Relaxed structures from a DFT study of Te on As's site at the Ga core of the Frank partial of vacancy type in GaAs (F-43m)

They can include metastable forms and reference structures, such as a clean host or a free molecule. Learned potentials proposed many of the starting structures, and made any amorphous part.

The defect in the dipole's cell (As307Ga308Te, net moment 1 μB), relaxed in r2SCAN:
616
Lattice="21.3215 -21.2769 -1.8854 20.0624 21.2769 1.9412 0 0 16.0337" pbc="T T T"
As 23.972 -11.875 0.049
Ga 26.293 -11.043 0.029
As 26.292 -8.584 0.033
Ga 28.538 -7.617 0.013
As 33.07 -7.476 0.038
Ga 7.864 -6.635 0.043
As 28.513 -5.207 0.024
Ga 24.009 -4.543 0.04
As 7.914 -4.168 0.033
Ga 10.278 -3.614 -0.034
Ga 3.358 -2.957 0.03
As 24.09 -2.109 0.038
Ga 29.525 -1.703 0.026
Ga 26.351 -1.226 0.028
As 3.499 -0.473 0.041
As 19.115 -18.337 0.096
Ga 21.503 -17.574 0.095
As 21.587 -15.113 0.072
Ga 23.947 -14.338 0.06
Ga 16.95 -14.09 0.08
As 17.003 -11.628 0.07
Ga 19.351 -10.944 0.064
Ga 12.428 -10.397 0.076
As 19.381 -8.496 0.062
As 12.446 -7.945 0.087
Ga 21.704 -7.753 0.052
Ga 14.814 -7.387 0.058
Ga 35.283 -6.313 0.069
As 21.709 -5.309 0.052
As 14.847 -4.957 0.059
Ga 17.192 -4.326 0.065
Ga 30.555 -3.878 0.053
As 35.305 -3.782 0.086
Ga 37.655 -2.863 0.056
As 17.242 -1.909 0.088
Ga 19.555 -1.173 0.068
Ga 12.697 -0.595 0.09
As 37.748 -0.358 0.059
Ga 35.465 0.597 0.215
Ga 14.952 2.115 0.214
As 12.597 1.737 0.863
Ga 9.477 7.558 1.794
As 7.364 6.176 1.938
As 14.09 7.649 1.924
As 9.535 10.017 1.877
Ga 11.687 11.313 1.918
Ga 27.465 -14.297 2.034
As 27.477 -11.794 2.039
Ga 29.687 -10.632 2.016
As 29.761 -8.169 2.032
Ga 25.153 -7.766 2.04
Ga 31.888 -6.801 2.044
As 25.151 -5.314 2.042
Ga 27.409 -4.386 2.027
As 31.894 -4.287 2.043
As 4.503 -3.838 2.033
Ga 6.892 -3.169 2.04
As 27.728 -1.953 2.025
Ga 22.988 -1.247 2.049
As 7.166 -0.662 2.029
Ga 4.816 0.314 2.023
Ga 31.877 1.023 2.042
As 22.984 1.18 2.047
Ga 25.289 1.957 2.039
As 4.973 2.814 2.008
As 32.156 3.498 2.021
Ga 7.383 3.602 2.014
Ga 34.538 4.061 2.043
As 25.296 4.363 2.025
As 18.535 4.521 2.045
Ga 27.637 4.935 2.025
Ga 20.821 5.303 2.027
As 34.652 6.538 2.017
As 27.72 7.367 2.007
As 20.843 7.742 1.995
Ga 30.095 7.878 2.013
Ga 23.155 8.481 1.998
Ga 16.334 8.574 1.965
As 30.122 10.329 2
As 23.186 10.924 1.983
As 16.309 11.016 1.951
Ga 25.524 11.608 1.99
Ga 18.611 11.86 1.965
As 25.562 14.054 1.978
As 18.639 14.318 1.956
Ga 20.979 15.102 1.966
As 21.048 17.562 1.959
As 22.684 -18.406 2.102
Ga 17.943 -17.48 2.096
As 25.122 -15.151 2.067
As 18.066 -15.004 2.081
Ga 20.429 -14.272 2.078
As 20.482 -11.81 2.067
As 13.546 -11.325 2.071
Ga 22.82 -11.044 2.056
Ga 15.9 -10.709 2.074
As 22.843 -8.586 2.053
As 15.923 -8.261 2.073
As 8.957 -7.564 2.054
Ga 18.271 -7.619 2.066
Ga 11.307 -6.96 2.061
As 18.295 -5.184 2.07
As 11.324 -4.48 2.066
Ga 20.609 -4.453 2.059
Ga 13.733 -4.113 2.064
Ga 34.047 -2.951 2.058
As 20.685 -2.017 2.062
As 13.704 -1.72 2.071
Ga 16.08 -1.075 2.08
As 34.066 -0.296 2.071
Ga 38.979 0.459 2.067
As 16.253 1.315 2.092
Ga 18.518 2.092 2.063
Ga 13.988 5.254 2.129
As 11.567 4.742 2.528
As 12.743 1.494 3.381
As 10.851 6.875 3.671
Ga 12.898 8.267 3.911
As 12.895 10.701 3.929
Ga 26.281 -11.042 4.044
As 26.285 -8.581 4.046
As 12.447 -7.931 4.043
Ga 28.517 -7.583 4.028
As 33.077 -7.473 4.045
As 28.503 -5.184 4.037
Ga 24.013 -4.544 4.049
Ga 30.558 -3.875 4.042
Ga 3.356 -2.96 4.029
Ga 29.539 -1.696 4.018
Ga 26.364 -1.233 4.048
As 3.504 -0.478 4.002
Ga 1.172 0.398 3.999
As 30.541 0.502 4.042
As 26.4 1.149 4.046
Ga 15.036 2.111 4.027
As 8.557 2.609 4.044
As 35.621 3.06 4.037
Ga 3.756 3.649 3.994
As 28.733 4.12 4.044
As 21.911 4.453 4.038
Ga 31.117 4.492 4.043
Ga 24.215 5.195 4.045
Ga 17.427 5.341 4.048
As 31.207 6.948 4.018
Ga 33.57 7.496 4.023
As 24.268 7.624 4.003
As 17.436 7.775 3.99
Ga 26.606 8.281 3.99
Ga 19.73 8.583 4
As 26.639 10.713 3.987
As 19.747 11.032 3.977
Ga 29.012 11.257 4
Ga 15.135 11.75 3.959
Ga 22.072 11.796 3.984
As 15.159 14.228 3.958
As 22.119 14.252 3.974
Ga 24.472 14.968 3.984
Ga 17.471 15.121 3.959
As 17.508 17.595 3.953
Ga 19.878 18.397 3.959
As 19.983 20.874 3.952
As 19.112 -18.339 4.101
Ga 21.501 -17.58 4.105
As 21.585 -15.117 4.084
Ga 23.944 -14.342 4.074
Ga 16.945 -14.098 4.082
As 23.965 -11.877 4.062
As 17.003 -11.635 4.074
Ga 19.35 -10.946 4.071
Ga 12.433 -10.382 4.059
As 19.382 -8.497 4.068
Ga 21.706 -7.755 4.059
Ga 14.813 -7.366 4.083
Ga 7.859 -6.636 4.059
Ga 35.275 -6.273 4.06
As 21.713 -5.31 4.06
As 14.838 -4.931 4.092
Ga 17.188 -4.323 4.075
As 7.902 -4.169 4.063
As 35.289 -3.741 4.052
Ga 37.642 -2.849 4.065
As 24.099 -2.11 4.052
As 17.244 -1.905 4.065
Ga 19.555 -1.167 4.056
Ga 12.704 -0.79 4.131
As 37.716 -0.35 4.055
Ga 8.245 0.108 4.147
Ga 35.37 0.53 4.057
As 19.559 1.263 4.092
Ga 21.856 2.019 4.051
As 15.166 4.503 4.091
Ga 10.269 -3.644 4.172
Ga 11.033 3.092 4.248
As 10.349 -1.229 4.812
Ga 28.614 1.829 4.799
Ga 9.561 7.324 5.791
As 9.6 9.875 5.836
As 7.35 6.142 5.902
As 13.995 7.52 5.945
Ga 11.686 11.304 5.927
Ga 27.5 -14.315 6.048
As 27.492 -11.807 6.036
Ga 29.719 -10.671 5.959
As 29.776 -8.191 6.005
Ga 31.891 -6.789 6.039
Ga 27.414 -4.377 6.046
As 31.894 -4.271 6.044
As 4.47 -3.852 6.041
As 27.751 -1.947 6.046
As 34.128 -0.332 6.048
Ga 4.672 0.335 6.028
Ga 31.94 0.884 6.04
Ga 25.222 1.913 6.04
As 4.956 2.818 5.997
As 32.154 3.422 6.029
Ga 7.38 3.596 6.017
Ga 34.524 4.038 6.034
As 25.339 4.342 6.029
Ga 27.666 5.065 6.025
Ga 20.804 5.292 6.043
As 34.648 6.523 6.025
As 27.707 7.462 6.012
As 20.855 7.734 5.999
Ga 30.1 7.894 6.015
Ga 16.248 8.506 5.986
Ga 23.164 8.482 6.004
As 30.129 10.344 6.007
As 23.187 10.923 5.99
As 16.286 10.97 5.969
Ga 25.529 11.588 5.997
Ga 18.591 11.839 5.978
As 25.562 14.039 5.99
As 18.629 14.304 5.967
Ga 20.971 15.094 5.974
As 21.044 17.557 5.964
As 22.696 -18.405 6.112
Ga 17.941 -17.479 6.098
As 25.14 -15.15 6.075
As 18.063 -15.002 6.088
Ga 20.425 -14.271 6.084
As 20.48 -11.809 6.076
As 13.536 -11.305 6.075
Ga 22.817 -11.041 6.066
Ga 15.898 -10.722 6.077
As 22.843 -8.583 6.063
As 15.925 -8.28 6.075
Ga 25.152 -7.761 6.051
As 8.972 -7.571 6.062
Ga 18.269 -7.624 6.073
Ga 11.356 -7.088 6.076
As 25.155 -5.309 6.053
As 18.291 -5.191 6.076
As 11.409 -4.663 6.082
Ga 20.604 -4.459 6.064
Ga 13.744 -4.009 6.099
Ga 6.837 -3.169 6.061
Ga 34.071 -2.956 6.054
As 20.659 -2.025 6.066
As 13.852 -1.567 6.139
Ga 22.968 -1.258 6.054
Ga 16.201 -1.034 6.086
As 6.924 -0.645 6.081
Ga 38.97 0.456 6.059
As 22.944 1.169 6.051
As 16.054 1.367 6.132
Ga 18.384 2.107 6.079
As 18.506 4.532 6.071
Ga 13.892 5.072 6.078
As 12.107 3.428 6.385
As 10.376 -1.187 7.34
Ga 28.614 1.831 7.274
As 10.706 6.864 7.848
Ga 12.824 8.202 7.938
As 12.876 10.663 7.936
Ga 26.293 -11.042 8.045
As 26.294 -8.583 8.048
Ga 28.541 -7.615 8.024
As 33.071 -7.459 8.049
As 28.517 -5.205 8.039
As 7.914 -4.168 8.05
Ga 30.56 -3.877 8.047
Ga 10.278 -3.613 7.983
Ga 3.357 -2.957 8.046
Ga 26.361 -1.226 8.037
Ga 8.322 0.209 7.967
Ga 1.172 0.399 8.03
As 30.539 0.504 8.035
Ga 35.37 0.528 8.04
As 26.4 1.155 8.035
As 8.589 2.818 8.04
As 35.621 3.058 8.032
Ga 3.776 3.65 8.004
As 28.732 4.127 8.012
As 21.919 4.45 8.04
Ga 31.117 4.494 8.012
Ga 24.221 5.193 8.014
As 31.207 6.95 8.016
Ga 33.566 7.511 8.019
As 24.266 7.623 8.013
As 17.448 7.771 7.984
Ga 26.604 8.278 8.032
Ga 19.739 8.58 7.993
As 26.636 10.709 8.012
As 19.75 11.028 7.982
Ga 29.007 11.254 8.009
Ga 15.108 11.753 7.959
Ga 22.072 11.791 7.991
As 15.145 14.242 7.953
As 22.112 14.245 7.981
Ga 24.46 14.958 7.987
Ga 17.463 15.127 7.965
As 17.509 17.601 7.956
Ga 19.882 18.403 7.966
As 19.999 20.881 7.956
As 19.114 -18.337 8.101
Ga 21.503 -17.574 8.107
As 21.587 -15.113 8.087
Ga 23.947 -14.338 8.076
Ga 16.95 -14.09 8.089
As 23.973 -11.874 8.066
As 17.003 -11.628 8.085
Ga 19.351 -10.943 8.08
Ga 12.428 -10.397 8.093
As 19.381 -8.495 8.078
As 12.446 -7.945 8.105
Ga 21.704 -7.753 8.068
Ga 14.814 -7.387 8.074
Ga 7.864 -6.635 8.06
Ga 35.272 -6.27 8.068
As 21.71 -5.308 8.068
As 14.847 -4.957 8.076
Ga 24.01 -4.542 8.056
Ga 17.192 -4.326 8.082
As 35.288 -3.739 8.063
Ga 37.642 -2.849 8.07
As 24.097 -2.108 8.055
As 17.243 -1.909 8.104
Ga 29.542 -1.697 8.059
Ga 19.556 -1.173 8.083
Ga 12.697 -0.596 8.107
As 3.502 -0.473 8.058
As 37.716 -0.35 8.062
As 19.565 1.257 8.052
Ga 21.86 2.017 8.054
Ga 10.71 4.362 8.147
As 15.11 4.516 8.119
Ga 17.384 5.342 8.081
Ga 14.951 2.114 8.231
As 12.596 1.737 8.88
Ga 9.476 7.562 9.809
As 14.091 7.648 9.939
As 9.536 10.022 9.893
Ga 11.685 11.326 9.93
Ga 29.687 -10.632 10.031
As 29.761 -8.17 10.046
Ga 27.41 -4.386 10.041
As 31.894 -4.287 10.048
As 4.503 -3.838 10.049
As 27.728 -1.953 10.049
As 7.166 -0.663 10.046
As 34.064 -0.296 10.027
Ga 4.815 0.314 10.04
Ga 38.978 0.459 10.05
Ga 31.876 1.023 10.036
Ga 25.288 1.957 10.044
As 4.973 2.815 10.024
As 32.155 3.499 10.036
Ga 7.383 3.603 10.031
Ga 34.537 4.061 10.019
As 25.295 4.363 10.039
Ga 27.637 4.935 10.032
Ga 20.821 5.303 10.043
As 7.364 6.177 9.954
As 34.652 6.539 10.024
As 27.72 7.367 10.02
As 20.843 7.742 10.011
Ga 30.095 7.878 10.018
Ga 23.155 8.481 10.014
Ga 16.334 8.573 9.979
As 30.122 10.329 10.014
As 23.186 10.924 10
As 16.311 11.015 9.962
Ga 25.524 11.608 10.005
Ga 18.612 11.861 9.981
As 25.562 14.053 9.995
As 18.64 14.319 9.97
Ga 20.979 15.102 9.983
As 21.048 17.562 9.974
As 22.684 -18.405 10.116
Ga 17.964 -17.467 10.103
As 25.122 -15.151 10.083
As 18.07 -14.995 10.094
Ga 20.434 -14.268 10.093
Ga 27.465 -14.297 10.05
As 20.484 -11.807 10.083
As 27.477 -11.794 10.055
As 13.547 -11.329 10.087
Ga 22.822 -11.042 10.072
Ga 15.9 -10.71 10.089
As 22.844 -8.585 10.069
As 15.923 -8.262 10.09
Ga 25.154 -7.766 10.055
As 8.958 -7.565 10.07
Ga 18.271 -7.62 10.083
Ga 11.307 -6.96 10.079
Ga 31.888 -6.801 10.057
As 25.152 -5.314 10.057
As 18.295 -5.184 10.087
As 11.324 -4.481 10.083
Ga 20.609 -4.454 10.075
Ga 13.733 -4.113 10.081
Ga 6.892 -3.169 10.057
Ga 34.046 -2.951 10.053
As 20.684 -2.018 10.077
As 13.704 -1.72 10.088
Ga 22.988 -1.247 10.062
Ga 16.08 -1.076 10.096
As 22.983 1.18 10.059
As 16.253 1.315 10.107
Ga 18.518 2.091 10.077
As 18.536 4.52 10.062
Ga 13.988 5.253 10.145
As 11.566 4.743 10.544
As 12.744 1.494 11.398
As 10.851 6.876 11.686
Ga 35.463 0.599 11.883
Ga 12.898 8.268 11.924
As 12.895 10.701 11.938
As 15.159 14.228 11.947
Ga 28.515 -7.586 12.039
Ga 30.554 -3.877 12.036
As 35.305 -3.783 12.03
Ga 3.356 -2.96 12.045
As 3.501 -0.477 12.018
Ga 1.168 0.399 12.011
As 30.49 0.513 12.017
Ga 15.036 2.111 12.043
As 35.633 3.097 12.029
Ga 3.756 3.649 12.01
Ga 31.104 4.512 12.037
As 31.204 6.96 12.03
Ga 33.572 7.49 12.034
As 24.268 7.624 12.018
As 17.437 7.774 12.005
Ga 26.605 8.282 12.003
Ga 19.73 8.583 12.016
As 26.639 10.714 12.003
As 19.747 11.032 11.993
Ga 29.012 11.256 12.015
Ga 15.135 11.75 11.964
Ga 22.072 11.795 12.001
As 22.119 14.251 11.99
Ga 24.472 14.968 12
Ga 17.471 15.122 11.972
As 17.507 17.595 11.961
Ga 19.878 18.397 11.973
As 19.983 20.874 11.96
As 19.113 -18.329 12.117
Ga 21.507 -17.577 12.122
As 21.586 -15.115 12.101
Ga 23.945 -14.342 12.091
Ga 16.948 -14.1 12.098
As 23.966 -11.877 12.079
As 17.002 -11.637 12.091
Ga 26.281 -11.043 12.06
Ga 19.35 -10.947 12.088
Ga 12.435 -10.385 12.076
As 26.284 -8.581 12.062
As 19.381 -8.498 12.085
As 12.448 -7.933 12.06
Ga 21.705 -7.756 12.076
As 33.075 -7.489 12.056
Ga 14.813 -7.367 12.1
Ga 7.859 -6.637 12.076
Ga 35.285 -6.316 12.06
As 21.712 -5.311 12.077
As 28.5 -5.185 12.052
As 14.838 -4.932 12.109
Ga 24.012 -4.545 12.065
Ga 17.188 -4.324 12.092
As 7.902 -4.17 12.08
Ga 37.653 -2.863 12.08
As 24.091 -2.111 12.07
As 17.243 -1.906 12.082
Ga 29.522 -1.702 12.053
Ga 19.554 -1.167 12.071
Ga 26.355 -1.233 12.057
Ga 12.704 -0.789 12.148
As 37.745 -0.357 12.058
As 26.375 1.149 12.063
As 19.557 1.263 12.107
Ga 21.853 2.02 12.064
As 8.557 2.609 12.06
As 28.723 4.13 12.059
As 15.167 4.503 12.107
As 21.911 4.453 12.054
Ga 24.215 5.195 12.059
Ga 17.427 5.341 12.064
Ga 10.269 -3.644 12.189
Ga 8.244 0.108 12.164
Ga 11.033 3.092 12.265
As 10.349 -1.228 12.829
Ga 28.578 1.842 12.812
Ga 9.562 7.32 13.807
As 7.35 6.141 13.918
As 9.599 9.869 13.851
Ga 11.688 11.292 13.939
Ga 29.716 -10.685 13.976
As 29.758 -8.209 14.022
Ga 4.669 0.335 14.045
As 4.955 2.817 14.014
As 32.137 3.479 14.046
Ga 7.38 3.595 14.033
As 25.335 4.345 14.046
Ga 27.66 5.075 14.042
As 34.649 6.514 14.042
As 13.994 7.521 13.96
As 27.704 7.469 14.029
As 20.855 7.733 14.016
Ga 30.097 7.898 14.032
Ga 16.248 8.507 14
Ga 23.165 8.482 14.021
As 30.13 10.347 14.024
As 23.187 10.922 14.007
As 16.285 10.971 13.98
Ga 25.529 11.588 14.014
Ga 18.59 11.838 13.993
As 25.562 14.039 14.007
As 18.629 14.303 13.981
Ga 20.97 15.094 13.99
As 21.045 17.557 13.979
As 22.695 -18.404 14.131
Ga 17.962 -17.466 14.125
As 25.139 -15.152 14.093
As 18.067 -14.993 14.108
Ga 20.43 -14.267 14.103
Ga 27.499 -14.319 14.065
As 20.482 -11.806 14.094
As 27.488 -11.812 14.053
As 13.537 -11.309 14.093
Ga 22.818 -11.04 14.083
Ga 15.899 -10.724 14.095
As 22.843 -8.583 14.08
As 15.925 -8.282 14.092
Ga 25.152 -7.761 14.068
As 8.972 -7.571 14.079
Ga 18.269 -7.625 14.091
Ga 11.357 -7.088 14.092
Ga 31.877 -6.849 14.057
As 25.153 -5.31 14.07
As 18.29 -5.192 14.093
As 11.41 -4.664 14.099
Ga 20.603 -4.46 14.081
Ga 27.412 -4.379 14.062
As 31.837 -4.345 14.061
Ga 13.744 -4.009 14.116
As 4.469 -3.852 14.058
Ga 34.074 -3.279 14.072
Ga 6.837 -3.169 14.077
As 20.654 -2.027 14.083
As 27.738 -1.947 14.063
Ga 22.962 -1.258 14.071
Ga 16.201 -1.033 14.103
As 6.922 -0.645 14.098
Te 34.109 -0.354 14.066
Ga 38.975 0.472 14.075
Ga 31.738 1.013 14.056
As 22.93 1.168 14.068
As 16.054 1.368 14.149
Ga 25.203 1.917 14.056
Ga 18.384 2.107 14.096
Ga 34.528 4.027 14.051
As 18.506 4.533 14.088
Ga 13.892 5.072 14.094
Ga 20.804 5.291 14.06
As 13.853 -1.567 14.156
As 12.108 3.426 14.402
Ga 28.579 1.844 15.295
As 10.376 -1.187 15.357
As 10.706 6.862 15.865
Ga 8.321 0.209 15.983
Ga 3.776 3.649 16.021
As 28.723 4.136 16.03
Ga 24.22 5.194 16.034
As 31.204 6.962 16.038
Ga 33.568 7.504 16.042
As 24.266 7.623 16.031
As 17.446 7.774 16.001
Ga 12.825 8.199 15.955
Ga 19.738 8.58 16.01
As 12.876 10.658 15.953
As 26.636 10.71 16.03
As 19.748 11.028 15.999
Ga 29.007 11.254 16.028
Ga 15.11 11.744 15.975
Ga 22.071 11.79 16.008
As 15.147 14.231 15.97
As 22.111 14.245 15.998
Ga 24.46 14.957 16.004
Ga 17.465 15.12 15.982
As 17.514 17.597 15.973
Ga 19.887 18.404 15.983
As 19.998 20.882 15.973
Ga 1.169 0.401 16.052
As 30.489 0.514 16.094
As 26.376 1.155 16.051
As 19.563 1.257 16.071
Ga 21.857 2.017 16.076
As 8.589 2.817 16.057
As 35.634 3.093 16.073
As 15.109 4.518 16.136
As 21.919 4.451 16.059
Ga 31.105 4.514 16.051
Ga 17.383 5.344 16.098
Ga 26.603 8.279 16.053
Ga 10.711 4.36 16.164
